First-principles data

Task: estimate the rev-vdW-DF2 result for the (001) surface of delta′-Ti2N (space group I41/amd) (4.4 Å film) (remark: doubtful: it includes the strain energy of another functional's geometry).
Answer: surface energy 2.0 J/m²

Q: What does SevenNet-l3i5 (machine-learned potential) give for SiGeN2O (100) (space group P21, #4) (film 9.5 angstroms in thickness)?
A: The surface energy is 1.7 J/m².